Relaxed structures from a DFT study of the reaction Cl* + H* → HCl(g) (recombinative desorption) at an adatom and the nearest rest atom (Ge-Cl and Sn-H) on otherwise clean Ge(111)-2×2 with adatoms

They can include metastable forms and reference structures, such as a clean host or a free molecule. Learned potentials proposed many of the starting structures, and made any amorphous part.

A slab (ClGe98H13Sn), relaxed in r2SCAN+rVV10 with the first 36 atoms held:
113
Lattice="13.8573 0 0 6.9286 12.0007 0 0 0 30" pbc="T T F"
H 0 0 6
H 6.929 0 6
H 3.464 2 6
H 10.393 2 6
H 6.929 4 6
H 13.857 4 6
H 3.464 6 6
H 10.393 6 6
H 6.929 8.001 6
H 13.857 8.001 6
H 10.393 10.001 6
H 17.322 10.001 6
Ge 0 0 7.54
Ge 6.929 0 7.54
Ge 3.464 2 7.54
Ge 10.393 2 7.54
Ge 6.929 4 7.54
Ge 13.857 4 7.54
Ge 3.464 6 7.54
Ge 10.393 6 7.54
Ge 6.929 8.001 7.54
Ge 13.857 8.001 7.54
Ge 10.393 10.001 7.54
Ge 17.322 10.001 7.54
Ge 2.309 0 8.357
Ge 9.238 0 8.357
Ge 5.774 2 8.357
Ge 12.703 2 8.357
Ge 2.309 4 8.357
Ge 9.238 4 8.357
Ge 5.774 6 8.357
Ge 12.703 6 8.357
Ge 9.238 8.001 8.357
Ge 16.167 8.001 8.357
Ge 5.774 10.001 8.357
Ge 12.703 10.001 8.357
Ge 2.305 0.009 10.811
Ge 5.771 2 10.757
Ge 12.703 2 10.804
Ge 2.305 3.992 10.811
Ge 9.235 4.006 10.807
Ge 5.783 6.001 10.811
Ge 12.704 6.003 10.756
Ge 9.235 7.997 10.808
Ge 16.164 8.005 10.808
Ge 5.775 9.998 10.756
Ge 12.712 10.001 10.811
Ge 16.164 11.996 10.808
Ge 4.632 0.02 11.603
Ge 8.049 1.999 11.593
Ge 4.632 3.979 11.602
Ge 11.564 4.03 11.589
Ge 14.989 5.999 11.6
Ge 4.631 8.02 11.6
Ge 11.56 7.98 11.6
Ge 8.06 10.002 11.6
Ge 18.493 11.97 11.59
Ge 15.002 2 11.662
Ge 8.088 6.002 11.663
Ge 15.017 9.998 11.663
Ge 8.021 2.001 14.034
Ge 11.582 4.067 14.026
Ge 18.511 11.935 14.028
Ge 4.666 0.064 14.062
Ge 14.986 2.001 14.134
Ge 4.666 3.936 14.061
Ge 8.095 6.013 14.135
Ge 14.92 5.991 14.055
Ge 11.587 7.918 14.054
Ge 18.514 8.083 14.055
Ge 7.991 10.012 14.055
Ge 15.024 9.99 14.136
Ge 10.402 2 14.485
Ge 17.318 6.005 14.481
Ge 10.389 9.992 14.482
Ge 13.843 0.01 15.017
Ge 3.434 2 14.964
Ge 6.955 4.014 14.982
Ge 13.843 3.991 15.015
Ge 10.391 5.988 15.016
Ge 6.932 7.997 15
Ge 13.861 8.004 15.002
Ge 17.319 10.013 15.018
Ge 13.883 11.986 14.984
Ge 10.402 2.008 16.819
Ge 17.299 6.037 16.876
Ge 10.373 9.995 16.877
Ge 3.366 2.009 17.453
Ge 7.004 4.081 17.477
Ge 13.704 4.133 17.523
Ge 10.575 6.001 17.522
Ge 13.775 7.817 17.504
Ge 6.852 8.192 17.503
Ge 17.503 10.014 17.526
Ge 13.938 11.927 17.48
Ge 20.629 11.876 17.524
Ge 16.142 4.155 18.043
Ge 5.65 6.076 18.041
Ge 16.213 7.937 18.048
Ge 9.288 8.077 18.04
Ge 12.579 9.932 18.044
Ge 9.21 11.86 18.048
Ge 9.412 0.15 18.108
Ge 12.511 2.004 18.105
Ge 9.407 3.862 18.107
Sn 5.771 2.002 18.394
Ge 12.698 6.002 18.781
Ge 19.629 10.001 18.781
Ge 17.308 6.023 19.484
Ge 10.377 9.981 19.485
Ge 10.413 2.007 19.675
H 5.745 2.003 20.113
Cl 10.401 2.007 21.87
